Calculated properties

strained Si (ε = +0.32%) doped to N_Ga = 3 × 10¹³ cm⁻³ | VASP (PBEsol) (remark: the next with an even envelope) | splitting ΔE to the next level: 21.4 meV
GaP containing 1×10¹⁴ Mg atoms/cm³ and strained by +0.6% | effective-mass theory with HSE06 parameters and dopant level (remark: the next with an even envelope) | splitting ΔE to the next level: 32.6 meV